Calculated properties

Si on Hf's site in amorphous Hf41Si11N48, mean over sites
functional: PBEsol on r²SCAN geometries
remark: not checked against measurements; a learned potential made the glass; some hops don't start from their lowest state; sites were chosen for an easy hop of the host's atom
energy barrier for hopping into an adjacent Hf vacancy: 0.66 eV

Si<sub>0.5</sub>Ge<sub>0.5</sub>(100)-(2×1) with one H on each dimer atom, then O added at 13.1 per nm², recoil ejection of SiO2(OH)2 from the surface, kick along the outward normal to the group SiO2(OH)2 as a whole with ligands that it shared with its neighbours, which has 1 O-Ge and 1 O-Si bonds to the surface and whose Si lies 1.80 Å below the highest atom, 1.22 nm² cell at 0 K, one trajectory after a recoil of 12.43 eV, the departing fragment being the kicked atoms with any ligands that hung on them, less any that have broken away
functional: r²SCAN molecular dynamics
remark: may be off, as the trajectory didn't conserve energy well
kinetic energy associated with the fragment's normal velocity at 184.32 fs: 0.28 eV

β-Si<sub>3</sub>N<sub>4</sub>(0001) slab terminated by 6.0 NH<sub>2</sub> and 6.0 NH per square nanometer of surface, Si atom (in H8NSi3; bonded to 2 H and N, and to N of the surface) of the adsorbed product of the step N-H* + SiH3(NSi2H6) → N-SiH2(NSi2H6)* + H2, coverage 0.67 per nm²
functional: HSE06 ΔSCF on r²SCAN+rVV10 geometries
remark: not checked against measurements; the product may have lower forms
chemical shift of the silicon 2p3/2 binding energy relative to silicon bound to 3 H and N in SiH<sub>3</sub>(NSi<sub>2</sub>H<sub>6</sub>) vapour: -1.76 eV

a-InGaZnO (In:Ga:Zn = 2:1:3), Ga atom (bonded to 4 O at 1.82 to 1.90 Å) (the higher in coupling of 2 such), defect-free, quenched sample 7
functional: LAK on r²SCAN geometries
remark: such values missed their lab check; a learned potential made the glass
⁷¹Ga quadrupolar coupling constant C_Q: 19.7 MHz